Simulation summary

When ScGe2SbTe5 (P3m1) is calculated with DFT (LDA), the volume is 27.6 Å³/atom.

When IrPt (R-3m) is calculated with DFT (LDA) (remark: doubtful: it includes the strain energy of another functional's geometry), the E − E(Cmmm) is -147.9 meV/atom.

We ran r²SCAN+rVV10 on CoAgGaSb (Pmn2<sub>1</sub>) and found that its N(E) within ~0.2 eV of E<sub>F</sub> is 0.579 states/eV per atom.

We ran PBE+U on CsVSe<sub>2</sub>O<sub>8</sub> (P321) and found that its ΔE<sub>f</sub> is -1.62 eV per atom.

We ran DFT (PBEsol) on a sheet of W2MoS6 (-0.5% biaxial strain in its plane) and found that its ionization energy is 5.80 eV.

When CsYZr<sub>2</sub>O<sub>6</sub> (P4/mmm) is calculated with PET-OMat-S (machine-learned potential), the G<sub>Hill</sub> is 70.27 GPa, the isotropic Young's modulus in the Voigt–Reuss–Hill (VRH) scheme is 182.3 GPa, the single-crystal elastic constant C11 is 261.1 GPa, the single-crystal elastic constant C12 is 88.63 GPa, the single-crystal elastic constant C13 is 81.34 GPa and the single-crystal elastic constant C33 is 326.8 GPa.

We ran DFT (PBEsol) on Ca<sub>2</sub>BiNbO<sub>6</sub> (Pmm2) and found that its calculated smallest direct gap is 1.942 eV.

When YScSi (I4/mmm) is calculated with DFT (r2SCAN), the volume is 22.9 Å³/atom.

When an isolated sheet of WTe<sub>2</sub> is calculated with PET-OMAD-S (machine-learned potential), the ΔE<sub>f</sub> is -0.06 eV per atom.

We ran PBE+D3(BJ) on ordered W<sub>0.5</sub>Mo<sub>0.5</sub>SSe (P-6m2) and found that its volume is 18.5 Å³/atom.

We ran DFT (LDA) on SrAl2NbO6 (R32) and found that its N(E) within ~0.2 eV of E<sub>F</sub> is 0.487 states/eV per atom.

We ran DFT (PBE) on PbGe<sub>2</sub>SiO<sub>8</sub> (P2) (with the lattice vectors of SnGe<sub>2</sub>SiO<sub>8</sub>) (remark: doubtful) and found that its mean high-frequency relative permittivity is 5.087 and its directionally averaged long-wavelength refractive index is 2.256.

We ran DFT (PBEsol) on dhcp Al (+1% biaxial strain parallel to (0001)) and found that its a-axis length is 2.865 Å, its length of lattice vector c is 9.286 Å, its ρ is 2.715 g/cc, its average nearest-neighbour interatomic distance is 2.850 Å, its minimum first-shell coordination distance d<sub>min</sub> of Al is 2.850 Å and its maximum first-shell bond length around aluminum is 2.865 Å. Measurements on unstrained Al (Fm-3m) find a density of 2.699 g/cm³ (nominal density).

We ran DFT (PBE) on ZrPtSi (F-43m) (with the lattice vectors of TiPtSi) and found that its average nearest-neighbour interatomic distance is 2.553 Å and its average Zr-site bond length (4 nearest neighbors) is 2.553 Å.

We ran optB86b-vdW on GeSi7 (Amm2) (+1% biaxial strain in the (100) plane, other dimensions held) and found that its m<sub>h</sub>* (harmonic average over directions) is 0.196 m₀.

We ran DFT (PBE) on SbMnO<sub>3</sub> (I4mm) and found that its maximum local spin moment is 3.571 μB.